Computed values

Task: estimate the r2SCAN meta-GGA result for orthorhombic Au6Bi3SbSn2 [Amm2] (uniaxially strained by +1.6% along [001]).
Answer: distance from Bi to its farthest first-shell neighbor 3.295 Å and average strain perpendicular to the loading direction -0.298 %

Q: What does r2SCAN meta-GGA give for orthorhombic Bi2S4Sb [Imma] (uniaxially strained by +1% along [100])?
A: The distance from Bi to its farthest first-shell neighbor is 2.893 Å.